Calculations on the etch step *AlH2 + *H → AlH3(g) (the Al is an adatom, and takes H from the terrace) on Al(111) with 0.9×10¹⁴ cm⁻² H adsorbed on the terrace (1.10 nm² cell) with r2SCAN+rVV10 (remark: the saddle may be that of another motion) yield an Al-H separation at the saddle point (bond formed in the reaction) of 2.83 Å, an Al–H separation at the saddle point (shortest of 3 bonds broken in the reaction) of 1.63 Å, an Al–H separation at the saddle point (longest of 3 bonds broken in the reaction) of 3.34 Å and a lower bound on the imaginary frequency of the transition state of 85 cm^-1.